Calculated properties

| compound | functional | vertical distance across the interface [Å] |
|---|---|---|
| Au(001) coating on HfO₂(110) (polar orthorhombic hafnia structure) | r2SCAN+rVV10 | 2.30 |
| Cd(0001) coating on SiO₂(110) (rutile structure) | r2SCAN+rVV10 | 2.60 |
| Ag(111) coating on PbF₂(111) (fluorite structure) | r2SCAN+rVV10 | 2.46 |
| Mo(110) coating on Al₂O₃(0001) (corundum structure) | r2SCAN+rVV10 | 2.21 |
| TiN(001) coating on La₂O₃(0001) (A-type sesquioxide structure) | r2SCAN+rVV10 | 2.10 |
| Pt(001) coating on Sr-ended SrZrO₃(101) (orthorhombic perovskite structure) | r2SCAN+rVV10 | 2.39 |
| Ag(001) coating on Li₂CO₃(001) (zabuyelite structure) | r2SCAN+rVV10 | 2.54 |
| Ni(111) coating on SnO₂(101) (rutile structure) | r2SCAN+rVV10 | 1.48 |
| Cd(0001) coating on KBr(001) (rock salt structure) | r2SCAN+rVV10 | 3.58 |
| Ca(001) on KBr(001) (rock salt structure) | r2SCAN+rVV10 | 3.36 |
| Pt(111) coating on AlF₃(011̄2) (rhombohedral trifluoride structure) | r2SCAN+rVV10 | 2.36 |
| Ni(111) coating on ZnF₂(110) (rutile structure) | r2SCAN+rVV10 | 1.91 |
| Rh(111) coating on K-ended KMgF₃(001) (cubic perovskite structure) | r2SCAN+rVV10 | 3.03 |
| Pd(001) on Sr2TiO4(001) (K2NiF4 structure) | r2SCAN+rVV10 | 2.38 |
| Bi(0001) coating on ZrO₂(1̄11) (baddeleyite structure) | r2SCAN+rVV10 | 2.29 |
| Pd(111) coating on CaO(001) (rock salt structure) | r2SCAN+rVV10 | 2.54 |